Computed values

* HIrS2 (space group R3m): MACE-MPA-0 (machine-learned potential) (remark: doubtful: it relaxed to a cell whose proportions differ from the given one's by over 8%) polycrystalline shear modulus in the Voigt-Reuss-Hill approximation 17.50 GPa, Young's modulus (Voigt–Reuss–Hill average) 46.01 GPa, elastic stiffness coefficient c11 151.6 GPa, elastic stiffness coefficient c12 56.88 GPa, elastic stiffness coefficient c13 6.76 GPa, elastic stiffness coefficient c33 36.30 GPa
* La3Y2LuSe3S3 (space group Cm): PET-MAD-S 1.6 (machine-learned potential) polycrystalline shear modulus in the Voigt-Reuss-Hill approximation 36.92 GPa, Young's modulus (Voigt–Reuss–Hill average) 96.13 GPa, highest zone-center phonon frequency of the computed cell 268.1 cm^-1, mixing energy relative to LaYSeS and LaLuSeS in the R3m structure 0.582 meV/atom, ν (Hill average) 0.302, aggregate compressional wave velocity V_P 4.573 km s⁻¹
* CsZnTlF4 (space group I4mm): PET-MAD-S 1.6 (machine-learned potential) polycrystalline shear modulus in the Voigt-Reuss-Hill approximation 9.24 GPa, Young's modulus (Voigt–Reuss–Hill average) 25.40 GPa, elastic stiffness coefficient c11 66.32 GPa, elastic stiffness coefficient c12 27.01 GPa, elastic stiffness coefficient c13 19.04 GPa, elastic stiffness coefficient c33 47.14 GPa
* ordered Al0.5Ga1.5O3 (space group Cm): PET-OMAD-S (machine-learned potential) polycrystalline shear modulus in the Voigt-Reuss-Hill approximation 82.28 GPa, Young's modulus (Voigt–Reuss–Hill average) 212.5 GPa, highest zone-center phonon frequency of the computed cell 749.5 cm^-1, mixing energy relative to Ga2O3 and Al2O3 in the C2/m structure 16.32 meV/atom, ν (Hill average) 0.291, aggregate compressional wave velocity V_P 7.236 km s⁻¹
* InAlPSb (space group P2221): DFT-PBEsol polycrystalline shear modulus in the Voigt-Reuss-Hill approximation 29.37 GPa, Young's modulus (Voigt–Reuss–Hill average) 75.66 GPa, ν (Hill average) 0.288, empirical-model Hv 4.434 GPa, aggregate compressional wave velocity V_P 4.662 km s⁻¹
* AlHF2 (space group C2/c): PET-OMAD-S (machine-learned potential) polycrystalline shear modulus in the Voigt-Reuss-Hill approximation 55.34 GPa, Young's modulus (Voigt–Reuss–Hill average) 121.5 GPa, highest zone-center phonon frequency of the computed cell 1916 cm^-1, mixing energy relative to AlH3 and AlF3 in the R-3c structure 27.25 meV/atom, ν (Hill average) 0.098, aggregate compressional wave velocity V_P 6.945 km s⁻¹
* BeZnSnPbSb4 (space group I-4): PET-OMat-S (machine-learned potential) polycrystalline shear modulus in the Voigt-Reuss-Hill approximation 21.20 GPa, Young's modulus (Voigt–Reuss–Hill average) 54.37 GPa, elastic stiffness coefficient c11 59.60 GPa, elastic stiffness coefficient c12 32.78 GPa, elastic stiffness coefficient c13 32.18 GPa, elastic stiffness coefficient c33 61.26 GPa
* HfMnCu3Zn (space group R3m): MACE-MPA-0 (machine-learned potential) (remark: not the ground state) polycrystalline shear modulus in the Voigt-Reuss-Hill approximation 49.81 GPa, Young's modulus (Voigt–Reuss–Hill average) 132.2 GPa, highest zone-center phonon frequency of the computed cell 323.6 cm^-1, ν (Hill average) 0.327, aggregate compressional wave velocity V_P 4.481 km s⁻¹, isotropic aggregate V_S 2.274 km s⁻¹
* Al2Sn4O11 (space group P-1): SevenNet-l3i5+D3(BJ) (machine-learned potential) polycrystalline shear modulus in the Voigt-Reuss-Hill approximation 59.79 GPa, Young's modulus (Voigt–Reuss–Hill average) 155.7 GPa, ν (Hill average) 0.302
* Na2TiSe3 (space group Imm2): MACE-MPA-0 (machine-learned potential) polycrystalline shear modulus in the Voigt-Reuss-Hill approximation 4.89 GPa, Young's modulus (Voigt–Reuss–Hill average) 13.75 GPa, ν (Hill average) 0.407, aggregate compressional wave velocity V_P 3.249 km s⁻¹, isotropic aggregate V_S 1.288 km s⁻¹, θ_D from elastic constants 138.2 K
* Ta4RuCo (space group I422): PET-OMat-S (machine-learned potential) polycrystalline shear modulus in the Voigt-Reuss-Hill approximation 48.91 GPa, Young's modulus (Voigt–Reuss–Hill average) 136.2 GPa, elastic stiffness coefficient c11 285.4 GPa, elastic stiffness coefficient c12 199.5 GPa, elastic stiffness coefficient c13 155.9 GPa, elastic stiffness coefficient c33 301.6 GPa
* Pb4CdSTe4 (space group R-3m): PET-OMAD-S (machine-learned potential) polycrystalline shear modulus in the Voigt-Reuss-Hill approximation 16.56 GPa, Young's modulus (Voigt–Reuss–Hill average) 44.24 GPa, elastic stiffness coefficient c11 64.34 GPa, elastic stiffness coefficient c12 31.19 GPa, elastic stiffness coefficient c13 38.49 GPa, elastic stiffness coefficient c33 58.24 GPa
* TaNb3PN3 (space group Cm): PET-OMAD-S (machine-learned potential) polycrystalline shear modulus in the Voigt-Reuss-Hill approximation 159.1 GPa, Young's modulus (Voigt–Reuss–Hill average) 398.1 GPa, highest zone-center phonon frequency of the computed cell 542.4 cm^-1, mixing energy relative to TaNb3P4 and TaNb3N4 in the Cm structure 166.1 meV/atom, ν (Hill average) 0.251, aggregate compressional wave velocity V_P 7.176 km s⁻¹
* ordered Mg0.2Cd0.8Te0.6S0.4 (space group Cm): PET-OMat-S (machine-learned potential) polycrystalline shear modulus in the Voigt-Reuss-Hill approximation 14.40 GPa, Young's modulus (Voigt–Reuss–Hill average) 38.59 GPa, highest zone-center phonon frequency of the computed cell 330.1 cm^-1, mixing energy relative to MgCd4Te5 and MgCd4S5 in the Imm2 structure 32.48 meV/atom, ν (Hill average) 0.340, aggregate compressional wave velocity V_P 3.494 km s⁻¹
* Pb2CdSn3Se6 (space group C2/m): PET-MAD-S 1.6 (machine-learned potential) polycrystalline shear modulus in the Voigt-Reuss-Hill approximation 19.84 GPa, Young's modulus (Voigt–Reuss–Hill average) 50.88 GPa, ν (Hill average) 0.283, aggregate compressional wave velocity V_P 3.108 km s⁻¹, isotropic aggregate V_S 1.711 km s⁻¹, θ_D from elastic constants 187.6 K
* PbGe2Si3N8 (space group R-3m): PET-OMat-S+D3(BJ) (machine-learned potential) polycrystalline shear modulus in the Voigt-Reuss-Hill approximation 161.8 GPa, Young's modulus (Voigt–Reuss–Hill average) 386.4 GPa, elastic stiffness coefficient c11 471.0 GPa, elastic stiffness coefficient c12 103.9 GPa, elastic stiffness coefficient c13 78.62 GPa, elastic stiffness coefficient c33 431.6 GPa